[r2SCAN meta-GGA] Al1 Os2 V2 (I4/mmm, No. 139): V 3d orbital occupancy per atom = 3.9, mean energy of the filled vanadium 3d states measured from the Fermi level = -2.37 eV, Os 5d orbital occupancy per atom = 7.1, mean energy of the filled osmium 5d states measured from the Fermi level = -3.28 eV, Al 3p orbital occupancy per atom = 2.3, mean energy of the filled aluminum 3p states measured from the Fermi level = -4.52 eV